{"compound": "clean Si(001)-(2×1) surface", "system": "band of the scissor of BH2 bonded to two Ge (one mode per cell) at the reacting site after the step BH3(g) → BH2* + H* (at the two atoms of one dimer (bare Ge and bare Ge)), 2.4 nm² cell", "method": "r2SCAN+rVV10", "remark": "not checked against measurements; this method's intensities are noisy on Si and Ge, and weak ones by twofold or more; the product may have lower forms", "absolute IR intensity A per cell (E-field perpendicular to the surface) [km/mol]": 8.5}
{"compound": "hydroxylated (-111)-oriented monoclinic HfO2 surface with 2.3 × 10¹⁴ terminal and 2.3 × 10¹⁴ bridging OH per cm²", "system": "band of the bend of OH bonded to two Hf (the lower in wavenumber of 2 such; one mode per cell) at the reacting site after the step OH* + aniline → NHPh* + H2O, 1.3 nm² cell", "method": "r2SCAN+rVV10", "remark": "not checked against measurements; the product may have lower forms", "absolute IR intensity A per cell (E-field perpendicular to the surface) [km/mol]": 11}
{"compound": "a-SiO2 (4.1 OH/nm²)", "system": "band of the rock of CH3 bonded to Si (the highest in wavenumber of 3 such; 3 modes per cell) at the reacting site after the step O-H* + SiMe3Cl → O-SiMe3* + HCl, 1.5 nm² cell", "method": "rev-vdW-DF2", "remark": "not checked against measurements; one small patch, and a learned potential made the glass; the product may have lower forms", "absolute IR intensity A per cell (E-field perpendicular to the surface) [km/mol]": 51}
{"compound": "β-Si3N4(0001) with surface densities of 6.0 nm⁻² for NH2 and 6.0 nm⁻² for NH", "system": "band of the skeletal bend at N bonded to two C and Hf (mixed with the skeletal bend at Hf bonded to five N; 3 modes per cell) at the reacting site after the step N-H* + Hf(NEtMe)4 → N-Hf(NEtMe)3* + HNEtMe, 1.5 nm² cell", "method": "rev-vdW-DF2", "remark": "not checked against measurements; the product may have lower forms", "absolute IR intensity A per cell (E-field perpendicular to the surface) [km/mol]": 2.3}